First-principles data

Sr₂SiO₄ (Imma) | Boltzmann equation in r²SCAN | relative coherence contribution to the lattice thermal conductivity at 300 K (BTE, r2SCAN) 21.17 % | lattice thermal conductivity anisotropy ratio κ_max/κ_min at 300 K (BTE, r2SCAN) 1.67 | minimum principal component of κ_ph(300 K) from the BTE at the r²SCAN level 1.75 W/mK | mean fractional phonon linewidth at T = 300 K from r²SCAN Boltzmann transport calculations 3.89 % | mean phonon thermal conductivity at 300 K calculated with the r2SCAN functional 2.3 W/mK
LuGaO₃ (P6₃cm) | r2SCAN | phononic thermal conductivity κ_ph parallel to the crystallographic a axis at 300 K from the BTE at the r2SCAN level 14.27 W/mK | component of the lattice thermal conductivity tensor along b at 300 K (DFT-r2SCAN, BTE) 14.27 W/mK | c-axis phonon thermal conductivity κ_ph at T = 300 K (Boltzmann transport equation, r²SCAN meta-GGA) 17.10 W/mK | phonon mean free path at 50% cumulative lattice thermal conductivity at 300 K (BTE, r2SCAN) 140.8 nm | direction-averaged phonon thermal conductivity of the isotopically pure crystal at 300 K from the Boltzmann transport equation with r2SCAN 15.35 W/mK | four-phonon contribution to the total scattering rate of heat-carrying phonons at 300 K (BTE, r2SCAN) 3.3 %